InGaNSb (R3m, No. 160), (11-20) surface plane, 5.8 Å film | PET-OMat-S (machine-learned potential) | γ<sub>surf</sub>: 0.38 J/m²
BSbO<sub>4</sub> (I-4, No. 82), (100) surface plane, 7.2 Å film | DFT (LDA) (remark: doubtful: it includes the strain energy of another functional's geometry) | γ<sub>surf</sub>: 1.34 J/m²
Bh CoPt (P-6m2, No. 187), (11-20) surface plane, 5.4 Å film | DFT-PBEsol | γ<sub>surf</sub>: 2.44 J/m²
TiTaSiGe (Pmn2<sub>1</sub>, No. 31), (100) surface plane, 5.2 Å film | PET-OMat-S (machine-learned potential) | γ<sub>surf</sub>: 1.57 J/m²
MgAlB<sub>4</sub> (Immm, No. 71), (100) surface plane, 6.1 Å film | DFT (LDA) (remark: doubtful: it includes the strain energy of another functional's geometry) | γ<sub>surf</sub>: 2.77 J/m²
alpha-CsCl (Pm-3m), (110) surface, 14.1 Å film | RPBE (remark: doubtful: it includes the strain energy of another functional's geometry) | γ<sub>surf</sub>: 0.07 J/m²
Zr2PtZn (P4mm), (110) surface, 4.7 Å film | DFT-PBEsol | γ<sub>surf</sub>: 1.56 J/m²
MgSn2O5 (Cmcm), (001) surface, 5.1 Å film | DFT-PBEsol | γ<sub>surf</sub>: 1.93 J/m²
Si2CGe (P3m1), (11-20) surface, 3.4 Å film | DFT-PBEsol | γ<sub>surf</sub>: 0.52 J/m²
Li<sub>2</sub>PdO<sub>2</sub> (Immm, No. 71), (010) surface plane, 7.6 Å film | DFT-r2SCAN (remark: doubtful: it includes the strain energy of another functional's geometry) | γ<sub>surf</sub>: 0.75 J/m²
alpha-Ga<sub>2</sub>O<sub>3</sub>, (0001) surface plane, 9.0 Å film | DFT (LDA) (remark: doubtful: it includes the strain energy of another functional's geometry) | γ<sub>surf</sub>: 1.26 J/m²
hexagonal NbSi<sub>2</sub>, (0001) surface plane, 10.9 Å film | DFT-PBEsol | γ<sub>surf</sub>: 2.53 J/m²